DFT results

compound; space group; system; theory; remark; result
CrPtO2; R-3m, #166; -; r2SCAN+U; -; largest on-site spin moment (sphere-integrated) 2.40 Bohr magnetons
Ga2PtPdZr2; P-6m2, #187; -; DFT (r2SCAN); -; atomic volume 17.1 Å³ per atom
LaSr2SbO6; R-3, #148; -; r2SCAN shifted to the HSE06 gap; -; "refractive index n (λ → ∞) 1.88; optical dielectric constant 3.55; refractive index n (λ = 589 nm) 1.91; double refraction at long wavelengths 0.034; double refraction for 589 nm light 0.036; constringence 44"
Cs4AuI2Br; P2/m; -; r2SCAN + SOC; -; "VB spin splitting 0.00 meV; valence-band spin-splitting coefficient α 0.00 eV Å; conduction-band spin splitting 0.00 meV; conduction band spin splitting parameter αc 0.00 eV Å"
LiAsSe2; P1; -; DFT (r2SCAN); -; "mean Bader basin volume V_Bader of Li 4.1 Å3; mean Bader basin volume V_Bader of As 19.5 Å3; mean Bader basin volume V_Bader of Se 33.1 Å3"
Rb4As2O7; C2, #5; -; DFT (r2SCAN); -; "energy above hull (E_hull) 0.0 meV per atom; E_coh 4.01 eV atom⁻¹; density 4.05 g cm⁻³"
SnIn2I8; C2/m, #12; -; r2SCAN+rVV10; -; "mean Bader basin volume V_Bader of In 21.6 Å3; mean Bader basin volume V_Bader of Sn 25.2 Å3; mean Bader basin volume V_Bader of I 50.7 Å3"
CoAgCl4; P2/c, #13; -; r2SCAN+U+rVV10; -; "mean Bader basin volume V_Bader of Ag 16.5 Å3; mean Bader basin volume V_Bader of Co 10.6 Å3; mean Bader basin volume V_Bader of Cl 26.5 Å3"
Al4Ag3; Imm2, #44; -; DFT (r2SCAN); -; DOS at EF 0.35 per eV per atom
Ga2Ni9S2; I-4m2, #119; -; DFT (r2SCAN); -; "shear modulus of elasticity 66.7 GPa; Young's modulus 177 GPa; Poisson's ratio σ 0.32; density 7.81 g cm⁻³; K 167 GPa; universal elastic anisotropy index 0.29"
CaCd2; P63/mmc; -; DFT (r2SCAN); -; "cadmium 4d occupation number per atom 10; Cd 4d-band center vs. EF (occupied states) -9.09 eV"
Na3C2O6; Pnnm, #58; -; DFT (r2SCAN); -; "carbon 2p occupation number per atom 1.4; C 2p-band center vs. EF (occupied states) -6.14 eV; oxygen 2p occupation number per atom 4.8; O 2p-band center vs. EF (occupied states) -3.31 eV"
Rh6HfSc5; Cmmm, #65; -; DFT (r2SCAN); -; "shear modulus of elasticity 47.7 GPa; Young's modulus 130 GPa; Poisson's ratio σ 0.36; density 8.46 g cm⁻³; K 156 GPa; universal elastic anisotropy index 0.40"
C13H9N3O4Se; P-1, #2; -; r2SCAN+rVV10; -; "carbon 2p occupation number per atom 2.7; carbon 2p band centre (filled states only, valence band top at zero) -4.72 eV; hydrogen 1s occupation number per atom 0.7; hydrogen 1s band centre (filled states only, valence band top at zero) -5.71 eV; oxygen 2p occupation number per atom 4.5; oxygen 2p band centre (filled states only, valence band top at zero) -3.68 eV"
Bi2Pd2Ca; P2_1/m, #11; -; DFT (r2SCAN); -; N(EF) including spin-orbit coupling 0.44 per eV per atom
USm2Se5; Pnma, #62; -; hybrid DFT (HSE06); 4f levels left out; calculated smallest direct band-gap energy Eg,dir 1.44 eV
IrCo5Te12; C2/m, #12; 193Ir Mössbauer effect; r2SCAN+rVV10; -; δ(Ir) relative to metallic Ir -0.34 mm/s
Co2TaScSb2; Pmn2_1, #31; -; DFT (r2SCAN); -; B0 146 GPa
Al6Ga2Hf; C2/m, #12; -; DFT (r2SCAN); -; "C_abs/V of a small sphere in water (400–700 nm) 6.4 μm²/μm³; C_abs/V of a small sphere in water (700–1350 nm) 2.4 μm²/μm³"
NaPTeO5; P-1, #2; -; DFT (r2SCAN); -; "minimum P–O interatomic distance 1.50 Å; minimum Te–O interatomic distance 1.92 Å; minimum Na–O interatomic distance 2.30 Å"
EuYAl6B8O24; C2, #5; -; DFT (r2SCAN); -; "minimum B–O interatomic distance 1.36 Å; minimum Al–O interatomic distance 1.84 Å; minimum Y–O interatomic distance 2.29 Å; minimum Eu–O interatomic distance 2.35 Å"
Cu2CoMn3P6O24; P1, #1; -; r2SCAN+U; -; calculated energy gap 0.55 eV
ZnRhMg; Imma, #74; -; DFT (r2SCAN); -; "elastic tensor component C11 184 GPa; elastic tensor component C12 62.2 GPa; elastic tensor component C13 92.3 GPa; elastic tensor component C22 215 GPa; elastic tensor component C23 102 GPa; elastic tensor component C33 186 GPa"
Ti2ZrSc3N6; C2/m, #12; -; DFT (r2SCAN); -; atomic volume 10.8 Å³ per atom